BiO8PaSi2 [No. 119] was studied in r2SCAN, where its shortest Si–O bond length equals 1.63 Å, its shortest Pa–O bond length equals 2.28 Å and its shortest Bi–O bond length equals 2.35 Å. Within r2SCAN, CuPtY2 [No. 26] is found to have a Bader volume averaged over Y sites of 16.5 Å³, a Bader volume averaged over Pt sites of 31.1 Å³ and a Bader volume averaged over Cu sites of 23.4 Å³. Within r2SCAN, Ga2LaZn3 [No. 12] is found to have a CIELAB lightness of 81, a CIELAB a* of 0.00, a b* coordinate in CIELAB colour space of -1 and a colour coordinate C* (CIELAB) of 1. Within r²SCAN+rVV10, BrF2IRa2 [No. 99] is found to have a mean Bader effective charge Q_B of Ra of 1.66 e, a mean Bader effective charge Q_B of I of -0.75 e, a mean Bader effective charge Q_B of Br of -0.81 e and a mean Bader effective charge Q_B of F of -0.88 e.